| compound | system | method | remark | ¹⁷O quadrupolar coupling constant C_Q [MHz] |
|---|---|---|---|---|
| amorphous InGaZnO4 of low density (5.24 g/cm³) | O atom (bonded to 1 In, 1 Ga and 1 Zn; 3.54 Å from the defect) at an O vacancy holding one H (charge -1; as H on metal; the missing O was bonded to 2 In and 2 Zn; nearest metals Zn at 2.1 Å, In at 2.2 Å, In at 2.3 Å, Zn at 2.3 Å and Ga at 3.4 Å) | HSE06 on r2SCAN geometries | such values missed their lab check; a learned potential made the glass; it may ionize in a larger cell; metals trap two of the electrons, and in HSE06 such forms are almost never as stable as charge +1 | 5.80 |